DFT results

1. ZnO doped to 10^16 cm⁻³ with lithium, grown at 1300 °C in 10^0 bar of hydrogen with the anion chemical potential a fraction 1 of the way from the anion-poor to the anion-rich limit, and subsequently annealed at 800 °C: VASP (PBEsol) (remark: hydrogen from H2 or its compound with the anion, whichever gives it the lower chemical potential) E_F (T = 300 K) 0.203 eV, acceptor transition level relative to the VBM 0.234 eV, log₁₀(solubility/cm⁻³) 21.48, supersaturation of the dopant -2.25 eV
2. Y2Ta2O7Cl2 [C2/m]: DFT-r2SCAN (remark: no self-trapped carrier was found) self-trapping energy E_ST for electrons 0.00 eV
3. Ta2SiB2 [Pmmn, orthorhombic]: r2SCAN+rVV10 ΔE_f -0.71 eV/atom
4. cesium calcium phosphide (CsCaP) [P4/nmm, tetragonal]: DFT-HSE06 calculated electronic band gap 2.37 eV
5. cation-first GaInP2/GaIn3As4 interface with GaIn3As4 under +0% strain: DFT-PBEsol magnitude of the barrier strain 5.70 %
6. K-Hf-Os-Au compound KHf4Os3Au2 [P4/mmm, tetragonal], (001) surface plane: DFT-r2SCAN electron work function 2.32 eV
7. La-Rh-Ga compound La2Rh2Ga [Cmce, orthorhombic], (010) surface plane: RPBE activation barrier E_a for N2(ads) dissociation calculated with the RPBE functional 1.25 eV, E_a(N2(g) dissociative adsorption, RPBE) 0.78 eV, RPBE dissociative adsorption energy of N2 (adjacent fragments) -1.06 eV, RPBE energy of the N2 dissociation transition state relative to the gas-phase molecule and clean surface 0.78 eV, adsorption energy of intact N2 (RPBE) -0.47 eV
8. magnesium nickel boride (Mg2Ni5B2) [R-3m, rhombohedral]: DFT-r2SCAN net spin moment 0.00 μB/atom